First-principles data

| crystal | case | functional | remark | IIR per cell (E ⊥ surface) [km/mol] |
|---|---|---|---|---|
| α-cristobalite SiO2(101) slab bearing 4.9 single silanols (≡Si-OH) per square nanometer of surface | band of the O-H stretch of weakly hydrogen-bonded OH bonded to Si (the higher in wavenumber of 2 such; 2 modes per cell) at the reacting site before the step O-H* + Ru(EtCp)(dmpd) → O-Ru(EtCp)* + Hdmpd (dmpd = 2,4-dimethylpentadienyl), 1.6 nm² cell | DFT (PBEsol) | not checked against measurements | 3.4 |
| H-terminated Si(100)-(2×1) (one H per dimer atom) | band of the O-C stretch of CH3 bonded to O (the lower in wavenumber of 2 such; one mode per cell) at the reacting site after the step Si-H* + Hf(OMe)4 → Si-Hf(OMe)3* + MeOH, 1.2 nm² cell | DFT (PBEsol) | not checked against measurements; the product may have lower forms | 2.4 |
| (SH + H)/Ge(100)-(2×1) with one pair on every dimer and all pairs oriented alike along the row | band of the Mo-O stretch of O bonded to Mo (the higher in wavenumber of 2 such; one mode per cell) at the reacting site after the step S-H* + MoO2Cl2 → S-MoO2Cl* + HCl, 1.3 nm² cell | DFT (PBEsol) | not checked against measurements; the product may have lower forms | 38 |
| amorphous InGaZnO4 slab bearing 6.9 OH per square nanometer of surface | band of the wag of CH2 bonded to C and N (mixed with the umbrella of CH3 bonded to C; 2 modes per cell) at the reacting site before the step O-SiH2(NEt2)* + H2O → O-SiH2(OH)* + HNEt2 (earlier: SiH2(NEt2)2 binds at O-H and loses NEt2 as HNEt2), 1.2 nm² cell | r2SCAN+rVV10 | not checked against measurements; one small patch, and a learned potential made the glass | 8.6 |
| β-Si3N4(0001) with 6.0 NH2 and 6.0 NH per nm² | band of the N-H stretch of weakly hydrogen-bonded NH bonded to two Si (2 modes per cell) at the reacting site before the step Ru(chd)(CO)3 → Ru(chd)(CO)2* + CO (chd = 1,3-cyclohexadiene), 1.5 nm² cell | rev-vdW-DF2 | not checked against measurements | 25 |